At the HSE06+D3 level, tetragonal AgCuP2N4 (space group I-4) shows a net magnetic moment μ of 0.0 μ_B/atom.
According to r²SCAN, Ca3SiO5 (space group I4/m) has a net magnetic moment μ of 0.0 μ_B/atom.
At the r²SCAN level, the (110) surface of orthorhombic-I HfO2 (space group Pbca) shows a specific surface energy of 1.7 J/m2.
At the r²SCAN level, orthorhombic Hf10Ge4Si8SbTe (space group Pmm2) shows a bulk modulus K of 130 GPa.
At the r²SCAN level, delafossite CuRhO2 (space group R-3m) shows a density of 7.04 g/cm3, an energy relative to competing phases of -36 meV/atom and an E_coh of 4.56 eV per atom.
At the r²SCAN level, AgAu4 (space group I4/m) shows a density of 17.02 g/cm3, an energy relative to competing phases of 3 meV/atom, an E_coh of 3.33 eV per atom and a DOS at the Fermi level of 0.26 per eV per atom.
In the lab, CuFeO2 (delafossite, R-3m) shows a density of 5.503 g/cm³ (calculated from lattice constants, X-ray cell). According to r²SCAN, 2H-copper(I) ferrite (space group P6_3/mmc) has a density of 5.55 g/cm3 and an E_coh of 4.78 eV per atom.
At the r2SCAN+rVV10 level, a hexagonal Li2Ca6NiCu3As6(11-23) slab (space group P-62m) (ISPIN = 1) shows a specific surface energy of 1.1 J/m2.